Calculated properties

When the (110) face of Mn-Co-Al compound MnCo2Al3 [P4/mmm] (slab thickness = 4.0 Å) is calculated with PBEsol, the γ_surf is 2.34 J m⁻².
We ran r²SCAN on the (100) face of Th-Pd-In compound Th2Pd2In [P4/mbm] (slab thickness = 15.6 Å) and found that its γ_surf is 1.56 J m⁻².